Computed values

[HSE06+D3] monoclinic Cd7Zn2(OH)Se2S6Cl in P2_1/m, #11: theoretical smallest direct gap = 2.26 eV, theoretical electronic band gap Eg with SOC included = 2.23 eV, crystal density = 4.88 g/cm3, formation energy with respect to competing phases = 38 meV/atom